compound	case	functional	remark	lower limit of log10 of the uptake rate on hydrogen-covered cobalt over that on SiOCH at 150 °C	upper limit of log10 of the uptake rate on H-precovered Co divided by that on SiOCH at 150 °C
Co(0001), with a full layer of H in fcc hollows versus methylated amorphous SiO2 (a model of SiOCH), with 2.8 Si-CH3 and 1.4 OH per nm²	initial uptake of bis(ethylcyclopentadienyl)ruthenium with no inhibitor, P_prec = 10 Pa	transition-state theory on rev-vdW-DF2//r²SCAN+rVV10 (no better than guessing on published processes)	this method missed its lab check on sticking probabilities; first steps on ideal surfaces, not a film's selectivity; one patch of a glass that a learned potential made; the limits are for a further step that takes 1 s or no time; the slab may have a lower form; this approach missed its lab check on selectivity; uptake on H-covered Co may be too high; uptake on SiOCH may be too high	1.2	4.2